Task: estimate the EAM (force field) result for Al6TaTi (Cmmm, No. 65) ((001) in-plane biaxial strain of -1.5%) (remark: doubtful: it relaxed to a cell whose proportions differ from the given one's by over 8%).
Answer: mean atomic volume 16.5 Å³ per atom

Task: estimate the optB88-vdW result for Janus SSeSn.
Answer: ΔE_f -0.37 eV atom⁻¹

Q: What does DFT-PBEsol give for TaW2Co8Ni (Pmm2) (remark: doubtful: it includes the strain energy of another functional's geometry)?
A: The ΔE_f is -0.15 eV atom⁻¹.

Task: estimate the DFT-PBE result for CoCuTi2 (P4/mmm, No. 123).
Answer: density of states N(E) averaged over approximately E_F ± 0.2 eV 1.206 states/eV per atom, near-E_F spin polarization 9.34 % and largest local spin magnetic moment μ_spin 0.796 μB